First-principles data

## monoclinic KFeMo2O8 (space group C2/c)
r2SCAN+U results
average on-site IFC (K): 36 N/m
average on-site IFC (Fe): 230 N/m
average on-site IFC (Mo): 976 N/m
average on-site IFC (O): 260 N/m

## AsP3 (space group Cm)
r2SCAN+rVV10 results
average on-site IFC (As): 174 N/m
average on-site IFC (P): 180 N/m

## monoclinic RbMnF4 (space group P2_1/c)
r2SCAN+U results
average on-site IFC (Rb): 39 N/m
average on-site IFC (Mn): 415 N/m
average on-site IFC (F): 116 N/m

## α-TcCl3
r2SCAN+rVV10 results
average on-site IFC (Tc): 343 N/m
average on-site IFC (Cl): 112 N/m

## BaSn3 (space group P63/mmc)
DFT (r2SCAN) results
average on-site IFC (Ba): 44 N/m
average on-site IFC (Sn): 56 N/m

## orthorhombic MgGaON (space group Pca2_1)
DFT (r2SCAN) results
average on-site IFC (Mg): 202 N/m
average on-site IFC (Ga): 311 N/m
average on-site IFC (O): 204 N/m
average on-site IFC (N): 306 N/m

## NiBr2 (space group R-3m)
r2SCAN+U+rVV10 results
average on-site IFC (Ni): 104 N/m
average on-site IFC (Br): 85 N/m

## rhombohedral Zr3ON (space group R-3)
DFT (r2SCAN) results
average on-site IFC (Zr): 214 N/m
average on-site IFC (O): 143 N/m
average on-site IFC (N): 194 N/m

## cubic Co20Al3B6 (space group Fm-3m)
DFT (r2SCAN) results
average on-site IFC (Co): 199 N/m
average on-site IFC (Al): 130 N/m
average on-site IFC (B): 171 N/m

## rhombohedral Ta3P6TeO24 (space group R3)
DFT (r2SCAN) results
average on-site IFC (Ta): 538 N/m
average on-site IFC (P): 950 N/m
average on-site IFC (Te): 280 N/m
average on-site IFC (O): 333 N/m

## CdBeSe2 (space group Pna21)
DFT (r2SCAN) results
average on-site IFC (Cd): 91 N/m
average on-site IFC (Be): 107 N/m
average on-site IFC (Se): 138 N/m

## triclinic Ge2O3F2 (space group P-1)
DFT (r2SCAN) results
average on-site IFC (Ge): 449 N/m
average on-site IFC (O): 311 N/m
average on-site IFC (F): 146 N/m